Calculated properties

## h-BN, defect pair of antisite N on the B sublattice and an O substitutional on N, at the measured lattice, charge +1, atom: B with 1 O at 1.38 Å and 2 N at 1.43 to 1.46 Å, 1.4 Å from the defect
DFT-r2SCAN results
Bader charge of B (ground state): 2.27 e
change in the Bader charge of B (from the perfect crystal): 0.05 e

## (101) surface of α-cristobalite SiO2 with a single-silanol density of 4.9 nm⁻², B atom (in C4H10BO2; bonded to 2 O, and to O of the surface) of the adsorbed product of the step O-H* + B(OEt)3 → O-B(OEt)2* + EtOH, 0.61 nm⁻² coverage
r2SCAN on r2SCAN+rVV10 geometries results
remark: the product may have lower forms
Bader charge of B (ground state): 2.37 e
Bader charge of B (with the core hole, counting its charge): 2.13 e
adsorbate's gain of Bader electrons with the core hole (which overstates the charge transfer): 0.40